Simulation summary

crystal	space group	case	functional	remark	result
a-InGaZnO₄ at a low density of 5.24 g/cm³	-	O atom (of a hydroxyl; neighbours Ga at 1.94 Å (which has 4 O), Zn at 2.11 Å (4 O), In at 2.24 Å (6 O); H at 0.974 Å; 0.97 Å from the defect) at interstitial H (charge +1; as a hydroxyl; nearest metals Ga at 2.3 Å, Zn at 2.6 Å, In at 2.6 Å, Zn at 3.1 Å and Zn at 3.4 Å)	r²SCAN	such values missed their lab check; a learned potential made the glass; the sign means little, as η is near 1	quadrupole coupling C_Q of ¹⁷O -5.53 MHz; field-gradient asymmetry η 0.90
hydrogen-passivated silicon (001) 2×1 surface at +1.5% strain parallel to the surface	-	reaction Ge (second layer) + Si (top layer) → Ge (top layer) + Si (second layer) (direct exchange between the top two layers; the two bonded atoms swap places directly, with no adatom or vacancy to help), 2.44 nm² supercell	HSE06-D3(BJ)//r2SCAN+rVV10	not checked against measurements; a bare dimer is flat rather than buckled in some state; on this stretched face a flat dimer may be lower	reaction energy 0.11 eV
gaseous RhH2Cl	-	name: chlorodihydridorhodium	ωB97M-V//ωB97X-D3(BJ)	-	Rh 4d share of the extra electron's orbital in the relaxed anion 79 %; Rh 5s share of the extra electron's orbital in the relaxed anion 12 %; Cl 3p share of the extra electron's orbital in the relaxed anion 9 %; root-mean-square radius of the extra electron's orbital in the relaxed anion 1.3 Å
the reaction SiICH3* → CH3* + SiI* on Si-terminated TaSi2(10-12)	-	-	rev-vdW-DF2	not checked against measurements	reaction energy (each species adsorbed separately) -0.42 eV
bare Ru(0001) surface	-	(cyclopentadienyl)tris(dimethylamido)hafnium adsorbed on a full inhibitor layer of pivalic acid (bound by tBuCOOH → C5H9O2* + ½ H2; 3.8 per nm²), less one molecule per cell,, surface cell area 1.57 nm²	transition-state theory on r2SCAN+rVV10	not checked against measurements; with estimated vibrations	Arrhenius activation energy of molecular desorption (250 °C) 0.64 eV; log10 of the prefactor of molecular desorption in s⁻¹ (250 °C) 19.1; log10 of the rate constant of molecular desorption in s⁻¹ (150 °C) 11.5; log10 of the rate constant of molecular desorption in s⁻¹ (250 °C) 13.0
gas-phase reaction AlH3 + HF → AlH2F + H2	-	-	transition-state theory on ωB97M(2)//PBE0-D3(BJ)	not checked against measurements; the reactants first form a complex; the barrier from the reactants' complex may be much higher	log10 of the rate per molecule in s⁻¹ under 100 Pa of the co-reactant (300 °C) 6.5; log10 of the rate per molecule in s⁻¹ under 100 Pa of the co-reactant (400 °C) 6.1
wurtzite GaN co-doped with Zn (16.7% of cation sites) and Nb (8.33% of cation sites)	-	zero pressure, one Ga₃₆Zn₈Nb₄N₄₈ SQS, single-domain state	LDA	not checked against measurements	piezoelectric constant e33 0.98 C/m²; piezoelectric constant e31 -0.40 C/m²; piezoelectric constant e15 -0.26 C/m²; piezoelectric constant e31,f of a clamped film -0.71 C/m²
BN	F-43m	in shear on (111) along [-1-12], other stresses relaxed	r²SCAN	-	stiffness of the softest long-wavelength acoustic wave (at 23.2% shear strain) 125.7 GPa
m-HfO₂	-	substitutional palladium on the hafnium site (Pd_{Hf}), net spin moment: 1 μB for charge -3, 0 μB for charge -4	HISS	it has rearranged away from the named sites	mass-weighted displacement ΔQ between the charge states (-3/-4) 12.74 amu^½ Å; largest displacement of an atom between the charge states (-3/-4) 1.08 Å
gaseous InCpMe⁻	-	singlet, rearranged, anion of: (cyclopentadienyl)(methyl)indium	ωB97X-D3(BJ)	-	zero-point energy 3.140 eV
one Ca atom on a perfect, vacancy-free 1H-MoTe₂ ML sheet (freestanding)	-	as adsorbed, periodic sheet model with 63 atoms	r2SCAN+rVV10	-	highest filled level relative to the vacuum (on the atom's side) -3.65 eV; lowest empty level relative to the vacuum (on the atom's side) -3.40 eV
C₆H₆(ad) → cyclo-CCHCHCHCHCH(ad) + H(ad) on rhodium (211)	-	-	optB88-vdW//rev-vdW-DF2	not checked against measurements	reaction energy (each species adsorbed separately) 0.37 eV
the transition state of the gas-phase ligand exchange Ru(CH3)Cp(CO)2 + AlH3 → RuH(CH3)(CO)2 + AlH2Cp	-	singlet path, step 1 of 2	ωB97X-D3(BJ)	-	magnitude of the imaginary frequency 292 cm-1; Ru-Al distance (additional bond between the two reactants) 3.09 Å; Ru-Al Mayer bond order (additional bond between the two reactants) 0.14; total Hirshfeld charge on the first reactant's atoms 0.23 e
an O vacancy in amorphous In-Ga-Zn oxide (In:Ga:Zn = 1:3:2)	-	Fermi level at the conduction band minimum, against ½O2	DD-PBE0	a learned potential made the glass; not checked against measurements	standard deviation over samples of the formation energy at the most stable site (charge +2) 0.26 eV; standard deviation over samples of the formation energy at the most stable site (charge 0) 0.23 eV
amorphous In-Ga-Zn oxide (In:Ga:Zn = 1:3:6)	-	O atom (neighbours Zn at 1.91 Å (which has 4 O), Zn at 1.96 Å (4 O), Zn at 1.97 Å (4 O), Zn at 2.09 Å (5 O)), defect-free, quenched sample 4	r2SCAN ΔSCF	not checked against measurements; a learned potential made the glass	core-level O 1s binding-energy shift (relative to its element's mean in the defect-free film) -0.13 eV
hydroxylated monoclinic ZrO₂(1̄11) with 4.5 bridging OH nm⁻²	-	reaction Mo(CO)6 → Mo(CO)5* + CO, surface cell area 1.33 nm²	HSE06-D3(BJ)//r2SCAN+rVV10	r2SCAN+rVV10 missed its lab check on barriers	activation barrier (from the adsorbed state) 1.07 eV; transition-state energy (relative to the separated reactants) 0.25 eV
CF₃OCF₂ + H⁺ + 2e⁻ channel in the electron ionization of gas-phase CF₃OCHF₂	-	parent molecule: difluoromethyl trifluoromethyl ether	CCSD(T)//ωB97X-D3(BJ)	-	thermochemical threshold energy at 0 K 18.08 eV
bare TiN(100)	-	reaction RuCp2 → C10H9Ru* + H* (by C-H scission, on the surface's metal atoms; RuCp2 = bis(cyclopentadienyl)ruthenium) at a full inhibitor layer of bis(dimethylamino)dimethylsilane (bound by SiMe2(NMe2)2 → SiC4H12N* + C2H6N*; 1.1 per nm²), 1.78 nm² cell, gas at 10 Pa	transition-state theory on rev-vdW-DF2//r2SCAN+rVV10	not checked against measurements; assumes that the H is carried off; its electronic state is in doubt; with estimated vibrations	log10 of the net rate per site in s⁻¹, ignoring competing reactions (150 °C) -15.6; log10 of the net rate per site in s⁻¹, ignoring competing reactions (250 °C) -12.5; log10 of the net rate per site in s⁻¹, ignoring competing reactions (350 °C) -10.4
α-Al2O3	R-3c	Ge on Al's site next to a vacancy of O, in its lowest form at each charge	HSE06	not checked against measurements	relaxation volume (charge 0) 5.4 Å³
gas-phase dissociative electron attachment e⁻ + nBu → 1-C4H8 + H⁻	-	parent molecule: butyl radical	r2SCAN-D4//ωB97X-D3(BJ)	not checked against measurements	thermochemical threshold energy at 0 K 0.92 eV
clean CoSi₂(111) surface with Si–Co–Si trilayer termination	-	S atom (in FS; bonded to F, and to Si and Co of the surface) of reacted SF4 (split into FS (on Co and Si) and 3 × F (on Si)), adsorbed at a surface density of 0.91 × 10¹⁴ per cm²	r2SCAN ΔSCF on r2SCAN+rVV10 geometries	not checked against measurements; other products may be lower	core-level S 2p3/2 binding-energy shift (relative to S bonded to 4 F in gaseous SF4, after adding the adsorbate-free surface's work function) -8.97 eV; initial-state part of the S 2p3/2 shift (relative to S bonded to 4 F in gaseous SF4, after adding the adsorbate-free surface's work function) -4.32 eV; final-state (screening) part of the S 2p3/2 shift (relative to S bonded to 4 F in gaseous SF4, after adding the adsorbate-free surface's work function) -4.65 eV
gas-phase dissociation InMe2Br → InMe2 + Br	-	-	r2SCAN-D4//ωB97X-D3(BJ)	not checked against measurements	bond dissociation energy at 0 K 3.80 eV
β-Si₃N₄	-	defect pair of substitutional boron on the silicon site and substitutional hafnium on the silicon site (B_{Si}–Hf_{Si}), charge -1, C1 but nearly Cs symmetry, local vibrational mode: the 3rd highest of 3, in a phonon gap	r²SCAN	may lie within the host's longitudinal optical band	share of the mode's kinetic energy (on an N 1.78 Å from the defect's B) 0.23; share of the mode's kinetic energy (on the defect's B) 0.18; share of the mode's kinetic energy (on a nearby Si, the highest in share of 3 such) 0.10; share of the mode's kinetic energy (on a nearby Si, the 2nd highest in share of 3 such) 0.09; share of the mode's kinetic energy (on a nearby Si, the 3rd highest in share of 3 such) 0.08; share of the mode's kinetic energy (on an N 1.51 Å from the defect's B) 0.05
gas-phase dissociation SiF2(NEtMe) → SiF2 + NEtMe	-	-	r2SCAN-D4//ωB97X-D3(BJ)	not checked against measurements	bond dissociation energy at 0 K 2.14 eV
Ge	-	substitutional aluminum impurity (Al_{Ge})	r²SCAN	-	Bader charge of the Al atom (defect charge -1) 1.95 e
gaseous Co(allyl)(CO)	-	name: (allyl)(carbonyl)cobalt	ωB97M-V//ωB97X-D3(BJ)	not checked against measurements	vertical electron affinity 0.49 eV; adiabatic electron affinity 0.98 eV
bare (010) surface of NiSi (space group Pnma, b < a and b < c)	-	C atom (bonded to O and S, and to Si of the surface) of intact adsorbed COS, adsorbed at a surface density of 0.89 × 10¹⁴ per cm²	RPBE ΔSCF on r2SCAN+rVV10 geometries	not checked against measurements; the thin slab distorts; the surface is metastable, as it has a lower form	core-level C 1s binding-energy shift (relative to C bonded to O and S in gaseous COS, after adding the adsorbate-free surface's work function) -5.65 eV
gas-phase reaction [Al(NEt2)3]2 → 2 Al(NEt2)3	-	-	a collision-limit estimate on PBE0-D3(BJ)	not checked against measurements	log10 of an upper bound on the high-pressure rate constant in s⁻¹ (200 °C) 2.4; log10 of an upper bound on the high-pressure rate constant in s⁻¹ (300 °C) 5.9; log10 of an upper bound on the high-pressure rate constant in s⁻¹ (400 °C) 8.2
gaseous Te(SiMe3)Cl	-	name: chloro(trimethylsilyl)tellurium	B2GP-PLYP-D3(BJ)//ωB97X-D3(BJ)	not checked against measurements	vertical ionization energy 8.10 eV; adiabatic ionization energy 7.88 eV; vertical electron affinity 0.58 eV; adiabatic electron affinity 1.72 eV; anion vertical detachment energy 2.76 eV
interstitial H in amorphous In-Zn-O with an In/Zn atomic ratio of 1/1	-	sample #2, 162 atoms	HISS + transition-state theory with r2SCAN prefactors	a learned potential made the glass; the activation energy is too high, to judge by measurements	log10 of the defect's diffusivity in cm²/s (charge +1, at 100 °C) -19.1; log10 of the defect's diffusivity in cm²/s (charge +1, at 200 °C) -15.3; log10 of the defect's diffusivity in cm²/s (charge +1, at 300 °C) -12.9; log10 of the defect's diffusivity in cm²/s (charge +1, at 400 °C) -11.2
otherwise hydrogen-covered 4H-SiC(0001)	-	reaction BH2* → BH* + H* (decomposition of an adsorbed fragment; the group's H moves to a surface Si atom that is two bonds from its site) at two neighbouring top atoms (Si-BH2 and bare Si), 0.98 nm² supercell	ωB97M-V//r2SCAN+rVV10 with a CCSD(T) cluster correction	not checked against measurements	reaction energy 0.41 eV
bare W(110)	-	reaction Mo(CO)6 → Mo(CO)5* + CO* at a full inhibitor layer of trichloro(propyl)silane (bound by Si(nPr)Cl3 → SiC3H7* + 3 Cl*; 1.3 per nm²), 1.48 nm² cell	r2SCAN+rVV10	an unconfirmed saddle; the inhibitors move aside, over an unknown barrier	Bader charge of the reacting W atom at the transition state 0.39 e; Bader charge of the reacting Mo atom at the transition state 1.40 e; Bader charge of the reacting C atom at the transition state 0.30 e